Simulation summary

We ran r²SCAN on a dilute W dopant in Hf5 N5 Sc1 (No. 12) and found that its enthalpy of solution of W is 1.73 eV, its dissolution energy of tungsten at saturation is 1.79 eV and its W-induced volume change per dopant atom is -5.2 Å3.